Simulation summary

| crystal | symmetry | case | functional | calculated widest gap near the Fermi level [eV] | calculated gap between filled and empty levels [eV] |
|---|---|---|---|---|---|
| Cs₃Ag₃P₂ | R3̄m | neutral Va_Cs (14-fold site), 32-atom cell | GGA-PBEsol | 1.465 | 0.000 |
| K2NiF4-type dicalcium silicate | I4/mmm | - | HSE | 6.112 | 6.112 |